Simulation summary

Formula; Space group; Case; Theory; Remark; Result
gas-phase reaction Ir(C5Me5)(C2H4)2 → Ir(C2H4)2 + C5Me5; -; -; a collision-limit estimate on r²SCAN-D4//PBE0-D3(BJ); not checked against measurements; "log10 of an upper bound on the high-pressure rate constant in s⁻¹ at 200 °C -15.4; log10 of an upper bound on the high-pressure rate constant in s⁻¹ at 300 °C -9.1; log10 of an upper bound on the high-pressure rate constant in s⁻¹ at 400 °C -4.6"
O-vacancy defect with H and F added, near the a-Al₂O₃/a-InGaZn₄O₇ heterointerface; -; in the amorphous Al₂O₃, 0.1 Å away from interface 1; r²SCAN; "one site in one model; shallow levels aren't counted"; stable defect charge from VBM to CBM of amorphous InGaZn₄O₇ 2 e
amorphous In-Ga-Zn-O (In:Ga:Zn = 2:1:1); -; "Ga atom (bonded to 5 O; 3.01 Å from the defect) at interstitial H (charge -1; as H on metal; nearest metals Ga at 1.8 Å, In at 2.1 Å, Zn at 2.6 Å, Zn at 2.7 Å and In at 3.0 Å)"; LAK on r²SCAN geometries; "such values missed their lab check; a learned potential made the glass; usually not the lowest form at this charge"; ⁷¹Ga C_Q 15.4 MHz
wurtzite AlN with Ca on 4.17% of the cation sites and Ta on 2.08% of the cation sites; -; stress-free, one quasi-random Al45Ca2TaN48 cell, lowest unconstrained path found for polarization reversal in 48 formula units; PBEsol; not checked against measurements; ferroelectric switching energy barrier 84.2 meV per formula unit
2H-MoS₂; -; F_S–Hᵢ, 2H polytype, at the measured lattice, charge 0, atom: Mo with 1 H at 1.64 Å and 5 S at 2.38 to 2.39 Å, 1.6 Å from the defect; HSE06 ΔSCF on r²SCAN geometries; such values missed their lab check, which had only other elements; ΔEB(Mo 3d) relative to the perfect crystal -0.52 eV
HF adsorbed on Si-terminated MnP-type RhSi(011) (axes b < a < c); -; -; rev-vdW-DF2; this method missed its lab check on binding energies; "free energy of adsorption with harmonic vibrational contributions at 200 °C and 10 Pa 0.62 eV; free energy of adsorption with harmonic vibrational contributions at 300 °C and 10 Pa 0.81 eV; free energy of adsorption with harmonic vibrational contributions at 400 °C and 10 Pa 1.00 eV"
α-quartz O₂Si; -; Ge_Si–V_O, charge +1, spin 1/2, about C1 symmetry, nucleus: Si with 4 O at 1.58 to 1.81 Å, part of the defect, 4.37 Å from the atom with the most spin; HSE06; this charge is never the stable one; integrated spin magnetization in the atom's Voronoi volume 0.001 electrons
OH-terminated Si(111) (one OH per surface Si atom); -; "surface O atom (bonded to Si, and to Si of the adsorbate; level with the adsorbate-free surface's top heavy atom) beside the adsorbed product of the step O-H* + SiMe3(NMe2) → O-SiMe3* + HNMe2, areal coverage of 0.87 per square nanometer"; r²SCAN ΔSCF on r²SCAN+rVV10 geometries; "its lab check passed, but had no case like this; an idealized termination; the product may have lower forms"; O 1s XPS peak position on a binding-energy scale zeroed at the adsorbate-free surface's vacuum level and calibrated with one measured line 535.62 eV
amorphous In-Ga-Zn-O (In:Ga:Zn = 1:1:2); -; "O atom (bonded to 1 In, 1 Ga and 2 Zn; 3.24 Å from the defect) at an O vacancy holding one H (charge +1; as H on metal; the missing O was bonded to 1 Ga and 2 Zn; nearest metals Ga at 1.8 Å, Zn at 2.0 Å, Zn at 2.5 Å, Zn at 3.5 Å and Zn at 3.7 Å)"; r²SCAN; "not checked against measurements; a learned potential made the glass; without the cell's charged background, about 0.2 eV higher per unit of positive charge; with the core hole its sign may differ"; "initial-state contribution to the O 1s binding energy shift from the average over O atoms in the defect-free film 0.01 eV; initial-state oxygen 1s core-electron binding energy minus that of the same atom without the defect 0.05 eV"
gaseous TaF(OH); -; name: fluoro(hydroxo)tantalum; ωB97X-D3(BJ); a ground state's spin is unsure; "ZPVE 0.394 eV; lowest harmonic vibrational frequency 51 cm⁻¹; maximum harmonic vibrational wavenumber 4019 cm⁻¹"
hydroxylated (1̄11) surface of monoclinic ZrO₂ with 4.5 bridging OH groups per nm²; -; "C atom (in C9H24HfN3; bonded to 2 H, N and C; one of 3 alike) of the adsorbed product of the step O-H* + Hf(NEtMe)4 → O-Hf(NEtMe)3* + HNEtMe, areal coverage of 0.75 per square nanometer"; PBEsol ΔSCF on r²SCAN+rVV10 geometries; "its lab check passed, but had no case like this; the product may have lower forms"; C 1s XPS peak position on a binding-energy scale zeroed at the adsorbate-free surface's vacuum level and calibrated with one measured line 290.14 eV
the reaction CH3I* → CH3* + I* on W(110); -; -; r²SCAN+rVV10//rev-vdW-DF2; not checked against measurements; reaction energy E_rxn, non-interacting separate adsorbates -2.48 eV
near-interface oxygen vacancy in a-HfO₂/a-In₂O₃; -; 6.5 Å into the amorphous In2O3 from interface 2, total charge 0, reaction: the O vacancy + H2 → 2 H on its cations; r²SCAN; "one path at one site in one model; not checked against measurements"; "barrier for the forward reaction 0.46 eV; activation energy for the reverse reaction, Ea,r 0.77 eV; energy change of the reaction (products minus reactants) -0.30 eV"
fluorine incorporated in place of oxygen in an amorphous InGaZnO₄ network quenched at 3 kelvin per picosecond; -; mean over sites, Fermi level at the conduction band minimum, against ½F₂ and ½O₂; HSE06; "a learned potential made the glass; not checked against measurements; some sites trap no further electrons; some of its traps are shallow in r2SCAN, and may ionise in a larger cell"; E^f (q = -1) 0.68 eV
free pair of neutral zirconium and osmium atoms; -; spin treatment: unrestricted, state: lowest found; scalar-relativistic r²SCAN; -; "expectation value of the total spin-squared operator S² at r = 0.35 Å 0.00; expectation value of the total spin-squared operator S² at r = 0.4 Å 2.01; expectation value of the total spin-squared operator S² at r = 0.45 Å 2.01; expectation value of the total spin-squared operator S² at r = 0.5 Å 2.01; expectation value of the total spin-squared operator S² at r = 0.6 Å 2.01; expectation value of the total spin-squared operator S² at r = 0.7 Å 2.00"
aqueous [Fe(CH2N5)(H2O)5]⁺; -; "octahedral, quintet, ligand bound by 1 ring N; ligand, in any protonation state: 5-aminotetrazolate"; ωB97M-V/SMD//B3LYP-D4 with 12 explicit outer waters; -; summed IAO partial charge of the outer waters 0.31 e
Cu2O(100) with 5.6 bridging OH per nm² (a model of copper's native oxide); -; "reaction C6H6N* + H2O → aniline + OH* at a full inhibitor layer of aniline (bound by aniline + OH* → C6H6N* + H2O; 4.2 per nm²), 1.43 nm² cell"; r²SCAN+rVV10; -; O–Cu bond length of the newly formed bond in the product 1.85 Å
gaseous SF6; -; name: sulfur hexafluoride; ωB97M-V//ωB97X-D3(BJ); -; cation relaxation energy, E(relaxed) − E(at neutral geometry), for a cation in loosely bound fragments -1.34 eV
corundum (Al₂O₃); -; C_O–V_O, charge +1, spin 1/2, about C1 symmetry, nucleus: O with 4 Al at 1.86 to 1.99 Å, 2.67 Å from the atom with the most spin; r²SCAN on HSE06 geometries; in a test radical the isotropic part was over 25% off the all-electron value; "¹⁷O Fermi contact term -26.9 MHz; ¹⁷O dipolar hyperfine coupling T (A∥ = a_iso + 2T) -5.72 MHz"
single gas-phase pair of neutral P atoms; -; zero of energy at infinitely separated atoms, lowest electronic state obtained; scalar-relativistic Hartree-Fock; not checked against measurements; "interatomic potential energy U(r) at r = 1.5 Å 3.270 eV; interatomic potential energy U(r) at r = 1.6 Å 0.454 eV; interatomic potential energy U(r) at r = 1.8 Å -1.652 eV"
CoSi₂; Fm3̄m; point defect S_Si; PBEsol; not checked against measurements; "ΔEf relative to the most stable S site (Co-rich limit set by E_f = 0 for a native defect) 0.00 eV; ΔEf relative to the most stable S site (Si-rich limit set by E_f = 0 for a native defect) 0.72 eV; defect formation energy relative to the lowest-energy S site, with chemical potentials halfway between their extremes 0.08 eV"
Rh(acac)3 adsorbed on Rh(111); -; acac: acetylacetonate; detailed balance with unit sticking on r²SCAN+rVV10//rev-vdW-DF2; "the same calculation in rev-vdW-DF2 missed its lab check on binding energies; the slab's lower magnetic state isn't used"; "common logarithm of the desorption rate coefficient k_des in s⁻¹ at 200 °C -12.9; common logarithm of the desorption rate coefficient k_des in s⁻¹ at 300 °C -6.7; common logarithm of the desorption rate coefficient k_des in s⁻¹ at 400 °C -2.4"
Si-face 4H-SiC(0001) with 1 ML of H in on-top sites; -; "O atom (in H2O, which has no bond to the surface; bonded to 2 H; accepting an H bond from O) of reacted H2O2 (split into OH (with H from the slab, on Si) and H2O (with no bond to the surface)), areal coverage of 1.02 per square nanometer"; r²SCAN ΔSCF on r²SCAN+rVV10 geometries; "not checked against measurements; other products may be lower"; "ΔBE(O 1s) vs. O bonded to H and O in H₂O₂(g) -1.59 eV; initial-state part of the O 1s shift (relative to O bonded to H and O in gaseous H2O2) -0.42 eV; final-state (screening) part of the O 1s shift (relative to O bonded to H and O in gaseous H2O2) -1.17 eV"
Pd adatom on a Fe₂P-type Pd₂Si(0001) surface terminated by both Pd and Si atoms; -; ideal bulk truncation, energetically most favorable termination; r²SCAN; "this method missed its lab check on pure metals' adatoms; the crystal distorts easily, so it may depend on the cell"; "Em 0.50 eV; total activation energy of diffusion (E_form + E_mig), stoichiometric crystal at 300 °C 1.17 eV"
amorphous Ga-Zn oxide (Ga:Zn = 1:2); -; "O atom (bonded to 1 Ga and 2 Zn; 3.19 Å from the defect) at an O vacancy (charge +2; the missing O was bonded to 1 Ga and 2 Zn; nearest metals Zn at 2.5 Å, Zn at 2.5 Å, Ga at 2.9 Å, Ga at 3.1 Å and Ga at 3.4 Å)"; r²SCAN; "such values missed their lab check; a learned potential made the glass; includes a lasting rearrangement of the glass"; "C_Q(¹⁷O) 4.75 MHz; EFG tensor asymmetry 0.21"
gas-phase reaction CrO2Et2 → CrO2Et + Et; -; -; ωB97M(2)//PBE0-D3(BJ); -; reaction enthalpy for bond cleavage at 298 K 226.1 kJ/mol
binding of C₈H₄O₄²⁻ to [Ni(H₂O)₆]²⁺ yielding [Ni(C₈H₄O₄)(H₂O)₅] + H₂O in aqueous solution; -; ligand, in any protonation state: phthalate; r²SCAN-D4/SMD//B3LYP-D4 with no outer waters; "the same calculation in ωB97M-V/SMD missed its lab check; the method's mean absolute error on like measurements is 8.8 log units"; binding constant expressed as log10 K at 25 °C 14.0
the reaction Hf(NH2)I2* → Hf(NH2)I* + I* on Hf/N-terminated HfN(100); -; -; rev-vdW-DF2; this method missed its lab check; activation barrier relative to the adsorbed reactant 0.08 eV
[In(NH₃)₄(H₂O)₂]3+ (solvent: water); -; octahedral structure, 2S + 1 = 1; ωB97M-V/SMD//B3LYP-D4 with no outer waters; -; "lowest Wiberg bond order from In to ammonia 0.38; highest Wiberg bond order from In to ammonia 0.39; Wiberg bond order between In and coordinated water 0.27"
gas-phase dissociative electron attachment e⁻ + Mo(NtBu)(OH)2 → Mo(OH)2⁻ + NtBu; -; -; B2GP-PLYP-D3(BJ)//ωB97X-D3(BJ); "not checked against measurements; a ground state's spin is unsure; spin-contaminated"; 0 K thermochemical limit for the reaction 4.52 eV
gas-phase reaction Al(iPr-amd)I2 → Al(CH3)I2 + CH3CH(CH3)NC(CH3)NCHCH3; -; iPr-amd: N,N'-diisopropylacetamidinate; CCSD(T)//PBE0-D3(BJ); not checked against measurements; ΔH_rxn at 298 K 288.8 kJ/mol
free pair of neutral iridium and platinum atoms; -; zero of energy at infinitely separated atoms, lowest electronic state obtained; scalar-relativistic ωB97M-V; "not checked against measurements; lacks spin-orbit coupling, which matters here"; "interatomic potential energy U(r) at r = 1.8 Å 3.224 eV; interatomic potential energy U(r) at r = 2 Å -1.241 eV; interatomic potential energy U(r) at r = 2.2 Å -2.516 eV"